DFT results

ordered InTe0.5Se0.5 [No. 99] | optB88-vdW | Debye temperature derived from elastic moduli: 159.7 K
GeS2Sr [No. 6] | PET-OMat-S (machine-learned potential) | formation energy per atom: -1.20 eV atom⁻¹